Formula, Symmetry, System, Functional, Energy of formation [eV]
monoclinic Hf3Zr3CN3, Cm, "neutral zirconium-on-hafnium antisite defect (next to 3 C and 3 N), relative to the pure elements, supercell of 30 atoms", r²SCAN, 0.04